DFT results

La3GaO (Pm-3m) / PBEsol+SOC / computed energy gap: 0.00 eV
ordered YGa<sub>1.5</sub>Al<sub>1.5</sub> (No. 47) / HSE12s / computed energy gap: 0.00 eV
RbI<sub>2</sub> (No. 139) / B1WC / volume per atom: 49.8 Å³/atom
ZnScIrPt (No. 216) / DFT-r2SCAN / heat of formation: -0.85 eV atom⁻¹
germylrubidium (RbGeH<sub>3</sub>) (No. 11) / DFT-r2SCAN (remark: doubtful: two programs disagree under PBEsol) / electron effective mass m*: 0.63 m₀
Ca<sub>2</sub>La<sub>4</sub>Pb<sub>2</sub>ON (No. 139) / DFT-r2SCAN / heat of formation: -1.37 eV atom⁻¹
InGeGaTe<sub>3</sub> (No. 156) / DFT-PBEsol / lowest zone-centre optic mode frequency (negative when imaginary): 69.74 1/cm / phonon-limited basal-plane resistivity at 300 K: 41.96 μΩ-cm / c-axis electron-phonon resistivity at 300 K: 38.55 μΩ-cm / electron-phonon mass enhancement parameter λ: 0.644 / electronic mean free path at T = 300 K: 5.006 nm
SnGe4Si (Imm2), at 1.5 GPa / DFT-r2SCAN / lowest zone-centre optic mode frequency (negative when imaginary): 63.40 1/cm